[ωB97M-V/SMD//B3LYP-D4 with no outer waters] uncharged aqueous species [Ce(C₂H₄NO₂)₂(OH)(H₂O)₃], dodecahedral, doublet, ligand bound by 2 amine N and 2 carboxyl O; ligand, in any protonation state: glycinate: largest Ce–water Wiberg bond order = 0.27